Simulation summary

amorphous In-Ga-O with In:Ga = 1:1, O atom (bonded to 2 In and 1 Ga; 2.82 Å from the defect) at interstitial H (charge -1; as a hydroxyl; nearest metals Ga at 2.4 Å, In at 2.5 Å, In at 2.6 Å, Ga at 2.6 Å and Ga at 2.8 Å)
functional: LAK on r2SCAN geometries
remark: such values missed their lab check; a learned potential made the glass; it may ionize in a larger cell; metals trap two of the electrons, and in HSE06 such forms are almost never as stable as charge +1; includes a lasting rearrangement of the glass
¹⁷O quadrupolar coupling constant C_Q: 4.98 MHz

bimolecular oxidative-addition reaction between RhCl(CO)(g) and PH3(g) producing RhH(PH2)Cl(CO)(g)
functional: PBE0-D3(BJ)//ωB97X-D3(BJ)
remark: the same calculation in ωB97M-V missed its lab check on activation energies
activation enthalpy at 298 K relative to the separated reactants on the triplet surface: -14.1 kJ/mol

gas-phase dissociation RuH(iPr-amd)(CO)2 → Ru(iPr-amd)(CO)2 + H, iPr-amd: N,N'-diisopropylacetamidinato
functional: B2GP-PLYP-D3(BJ)//ωB97X-D3(BJ)
remark: not checked against measurements
D_0: 2.84 eV

am-Ga2O3, O atom (bonded to 3 Ga at 1.84 to 1.96 Å), pristine structure from quench run 5
functional: r2SCAN with semicore states
remark: such values missed their lab check; a learned potential made the glass
¹⁷O quadrupolar coupling constant C_Q: 6.05 MHz

gaseous Tm(C17H29)2(BH4) (C17H29 has SMILES CC(C)(C)c1cc(C(C)(C)C)[c-](C(C)(C)C)c1), from the crystalline phase in C2/c with Z_prim = 2
functional: rev-vdW-DF2
net dipole moment: 3.66 D
average length of the Tm–C bonds: 2.636 angstrom
average length of the Tm–B bonds: 2.626 angstrom

threefold-coordinated C atom (Si_3≡C•) near the interface of SiO2 on polar 4H-SiC faces, 0.8 Å into the 4H-SiC from interface 2, the C face, (000-1), of 4H-SiC against SiO2, total charge -1, reaction: C-H + H in a bond of the channel → bare C + H2
functional: r2SCAN + harmonic transition-state theory
remark: one path at one site in one model; the bonds that change differ from those named; more than one step, with one saddle converged; only one step of a longer route, starting from an intermediate; the bond breaks after this top; only H's modes are counted, with one too many at the saddle; no tunnelling; the same calculation in HSE06 missed its lab check
k_H/k_D for the forward reaction at 125 °C: 3.0
k_H/k_D for the forward reaction at 400 °C: 1.7
k_H/k_D for the reverse reaction at 125 °C: 0.8
k_H/k_D for the reverse reaction at 400 °C: 1.1

ZB ZnO containing silicon dopants on 4.17% of cation sites and compensating cation vacancies at a site fraction of 4.17%, cell and ions relaxed to zero stress, single Zn44Si2O48 SQS cell
functional: r2SCAN+rVV10
average Bader charge of Si: 3.29 e
average Bader charge of Zn: 1.28 e
average Bader charge of O: -1.31 e

the reaction NiCp(NO)* → Ni(cyclo[CCHCHCHCH])(NO)* + H* on Ni-terminated δ-Ni2Si(100) (axes b < a < c) precovered with 7.6 H per nm², 1.05 nm² cell
functional: harmonic transition-state theory on rev-vdW-DF2
remark: this method missed its lab check on clean surfaces' barriers; the barrier may be too high, as the path starts above the reactants' lowest state; the layer rearranges into a higher form than its reference, and a lower one may exist; may be too fast, as any rise to the separated fragments isn't counted
log10 of the probability of reaction per impinging gas molecule at 300 °C, provided the layer does not block it: 0.0

Os2Al3 [No. 139], free-standing [100] nanowire (d = 0.47 nm), 4 atoms per unit cell, composition Al2Os2
functional: r²SCAN
remark: the relaxation wasn't fully converged; magnetic here, unlike the bulk, perhaps spuriously
mean relative bond-length change Δd/d_0 on relaxing the ideal bulk-truncated structure: -3.1 %
max. NW cross-sectional width (nucleus to nucleus): 3.0 angstrom

α-Al2O3, nearest-neighbor Zn_Al–C_Al pair, charge -1, spin 1/2, about C1 symmetry, nucleus: Zn with 6 O at 1.92 to 2.20 Å, part of the defect, 2.84 Å from the atom with the most spin
functional: DD-PBE0 on HSE06 geometries
C_Q(⁶⁷Zn): 17.7 MHz
site spin magnetisation (Voronoi-cell integration): 0.001 electrons

amorphous In-Zn-O with In:Zn = 5:1, In atom (neighbours O at 2.16, 2.16, 2.17, 2.20 and 2.22 Å; H at 1.85 Å; nearest metal Zn at 3.08 Å; 1.85 Å from the defect) at interstitial H (charge -1; as H on metal; nearest metals In at 1.9 Å, In at 1.9 Å, In at 3.1 Å, In at 3.3 Å and Zn at 3.4 Å)
functional: r2SCAN ΔSCF
remark: not checked against measurements; a learned potential made the glass; usually not the lowest form at this charge; without the cell's charged background, about 0.2 eV higher per unit of positive charge
ΔBE(In 3d) relative to the In mean in the defect-free film: -0.34 eV

nitrogen dangling bond with two Si neighbours and one Ga neighbour plus an added F atom, near the interface of Si3N4 grown on the polar faces of GaN, Ga-face (0001) GaN/a-Si3N4 interface 1, 1.4 Å into the Si3N4
functional: r²SCAN
remark: one site in one model; the site was built around H, so may be tight; a lower structure may be missing; not checked against measurements
ΔE(passivation) with F2 molecules as the source or sink of atoms, for ε_F at midgap in GaN (negative values exothermic): -0.42 eV
passivation reaction energy (negative if exothermic) from HF, releasing 1/2 H2, Fermi level at mid-gap of GaN: 2.40 eV

monoclinic HfO2, nearest-neighbor H_i–Ba_Hf pair, charge 0, spin 1/2, about C1 symmetry, nucleus: Ba with 8 O at 2.39 to 3.22 Å and 1 H at 2.95 Å, part of the defect, 4.43 Å from the atom with the most spin
functional: r2SCAN on HSE06 geometries
remark: this charge is never the stable one
Ba-137 NQCC: -128 MHz
site spin magnetisation (Voronoi-cell integration): 0.024 electrons

InAlP2 [P-4m2], Re on In's site
functional: r²SCAN
Bader charge on Re for defect charge state q = +2: 0.74 e
Bader charge on Re for defect charge state q = +1: 0.66 e
Bader charge on Re for defect charge state q = 0: 0.57 e
Bader charge on Re for defect charge state q = -1: 0.47 e

solid Al2(C5H10N)2(Me)4 (C5H10N has SMILES [NH-]C1CCCC1), molecular solid, space group P41212, 4 formula units in the primitive cell
functional: r2SCAN-D4//rev-vdW-DF2
remark: the same calculation in rev-vdW-DF2 missed its lab check on differences between like compounds; melting and decomposition are ignored; this method overstates metal-organics' vapor pressures, on average over tenfold
log10 vapour pressure (Pa) at 25 °C: -1.1
log10 vapour pressure (Pa) at 100 °C: 2.7
log10 vapour pressure (Pa) at 150 °C: 4.5
log10 vapour pressure (Pa) at 200 °C: 5.8
T_sub at a vapor pressure of 1 Torr: 360 K

CHOH* → COH* + H* on the Mo/Si-terminated (110) surface of tetragonal MoSi2
functional: harmonic transition-state theory on r2SCAN+rVV10//rev-vdW-DF2
remark: the same calculation in rev-vdW-DF2 missed its lab check on barriers
log10 k_f(200 °C) in s⁻¹: 10.8
log10 k_f(300 °C) in s⁻¹: 11.3
log10 k_f(400 °C) in s⁻¹: 11.7
log10 k_b (s⁻¹ per site, unit coverages) at 300 °C: 6.2